{"formula": "supported Ti_3 cluster on bare AlN(10-10)", "case": "lowest form found, unreacted with the surface", "xc": "rev-vdW-DF2", "remark": "the same calculation in r2SCAN+rVV10 missed its lab check; its magnetic state differs between methods; the flat form isn't level", "energy released per atom when isolated adatoms aggregate into the cluster (positive if exothermic) [eV]": 0.43, "energy per atom above the bulk-metal reference [eV]": 0.91, "cohesive energy per atom of the adsorbed cluster, including its bonding to the surface, vs. free atoms (positive = bound) [eV]": 4.48}
{"formula": "Mo", "case": "Al-vacancy complex (V_{Mo}–Al_{Mo}), in the lowest form on its migration path", "xc": "DFT-PBEsol", "remark": "a rival form or path lies close; this method missed its lab check", "Ω_rel [Å³]": -6.7}